First-principles data

YSc4Rh2 intermetallic [P2_1/m] by DFT-r2SCAN → d_NN(Sc–Rh) 2.61 Å, d_NN(Y–Rh) 2.79 Å
Cu2ZrTeSeS [C2/m] by DFT-r2SCAN → electron effective mass m_n* (density of states) 1.3 m0, effective density of states at the conduction band edge at 300 K 3.7e+19 cm^-3, ΔE to next CB 0.46 eV, effective mass of holes 0.64 m0, hole DOS mass m_dh 1.0 m0, N_V (300 K) 2.6e+19 cm^-3
La2OsAgC (lanthanum osmium silver carbide) [P4/mmm] by DFT-r2SCAN → cell volume per atom 22.5 Å^3/atom
BaAg4In4 intermetallic [P4_2/nmc] by DFT-r2SCAN → spectral position of the reflectivity minimum 500 nm, dip reflectivity R_dip 64 %
F6GeK2Mn [R-3] by DFT-HSE06 → computed direct band gap 4.86 eV
La4C5 (lanthanum carbide) [Pbam] by DFT-r2SCAN → average Bader volume per La atom 23.6 Å³, average Bader volume per C atom 16.9 Å³
KTlCdGeTe4 [I222] by r2SCAN+rVV10 shifted to the HSE06 gap → computed excess of the optical onset over the energy gap 0.22 eV, E_onset (direct absorption, α = 10/μm) 1.98 eV, direct optical absorption coefficient α at λ = 589 nm 13 per μm, theoretical maximum power conversion efficiency of a 0.5 μm thick solar cell from direct absorption 24.5 %
La3PdSi3 [C2/m] by DFT-r2SCAN → 11 component of the elastic stiffness tensor in Voigt notation 125 GPa, 12 component of the elastic stiffness tensor in Voigt notation 51.0 GPa, 13 component of the elastic stiffness tensor in Voigt notation 45.2 GPa, 22 component of the elastic stiffness tensor in Voigt notation 126 GPa, 23 component of the elastic stiffness tensor in Voigt notation 52.6 GPa, 33 component of the elastic stiffness tensor in Voigt notation 128 GPa